DFT results

ZrSb (P63/mmc) was studied in r2SCAN+rVV10, where its average imaginary part of the interband relative permittivity (800–2500 nm) equals 34.
IrAg<sub>2</sub>O<sub>5</sub> (C2/c, No. 15) was studied in r²SCAN, where its average imaginary part of the interband relative permittivity (800–2500 nm) equals 32.
Ti3Mo2Ga (Cmmm) was studied in r²SCAN, where its average imaginary part of the interband relative permittivity (800–2500 nm) equals 47.
Mg2PdSn2 (I41/amd) was studied in r²SCAN, where its average imaginary part of the interband relative permittivity (800–2500 nm) equals 24.